Calculated properties

Within DFT-r2SCAN, kesterite ZnCu<sub>2</sub>SiTe<sub>4</sub> (temperature: 300) is found to have a lattice contribution to the thermal conductivity at 300 K, maximized over direction (Boltzmann equation, r2SCAN functional) of 7.74 W m-1 K-1, an average lattice thermal conductivity κ<sub>L</sub> at 300 K without isotope scattering (Boltzmann transport equation, r2SCAN) of 7.83 W m-1 K-1, a 4ph scattering rate Γ<sub>4ph</sub> normalised by the total rate for heat-carrying modes at 300 K (BTE with r2SCAN force constants) of 14.0 %, a thermal-conductivity-weighted median phonon mean free path at 300 K from r2SCAN BTE calculations of 127.5 nm, a κ<sub>lat</sub> along the a axis at 300 K from the phonon Boltzmann equation in r2SCAN of 7.74 W m-1 K-1 and a κ<sub>L</sub> along b at 300 K (r2SCAN, phonon BTE) of 7.74 W m-1 K-1.
Be<sub>2</sub>SeS (P-4m2, #115) (temperature: 300, grain: 100) was studied in DFT-r2SCAN, where its lattice contribution to the thermal conductivity at 300 K, maximized over direction (Boltzmann equation, r2SCAN functional) equals 85.94 W m-1 K-1, its average lattice thermal conductivity κ<sub>L</sub> at 300 K without isotope scattering (Boltzmann transport equation, r2SCAN) equals 99.65 W m-1 K-1, its 4ph scattering rate Γ<sub>4ph</sub> normalised by the total rate for heat-carrying modes at 300 K (BTE with r2SCAN force constants) equals 4.4 %, its thermal-conductivity-weighted median phonon mean free path at 300 K from r2SCAN BTE calculations equals 222.7 nm, its κ<sub>lat</sub> along the a axis at 300 K from the phonon Boltzmann equation in r2SCAN equals 85.94 W m-1 K-1 and its κ<sub>L</sub> along b at 300 K (r2SCAN, phonon BTE) equals 85.94 W m-1 K-1.
Within DFT-r2SCAN, Li<sub>6</sub>C<sub>3</sub>Cl<sub>2</sub> (Pbca, #61) is found to have a lattice contribution to the thermal conductivity at 300 K, maximized over direction (Boltzmann equation, r2SCAN functional) of 1.91 W m-1 K-1.
BeSeO<sub>4</sub> (I-4, #82) (temperature: 300) was studied in r2SCAN+rVV10, where its lattice contribution to the thermal conductivity at 300 K, maximized over direction (Boltzmann equation, r2SCAN functional) equals 20.75 W m-1 K-1, its average lattice thermal conductivity κ<sub>L</sub> at 300 K without isotope scattering (Boltzmann transport equation, r2SCAN) equals 20.05 W m-1 K-1, its 4ph scattering rate Γ<sub>4ph</sub> normalised by the total rate for heat-carrying modes at 300 K (BTE with r2SCAN force constants) equals 15.3 %, its thermal-conductivity-weighted median phonon mean free path at 300 K from r2SCAN BTE calculations equals 41.4 nm, its κ<sub>lat</sub> along the a axis at 300 K from the phonon Boltzmann equation in r2SCAN equals 20.75 W m-1 K-1 and its κ<sub>L</sub> along b at 300 K (r2SCAN, phonon BTE) equals 20.75 W m-1 K-1.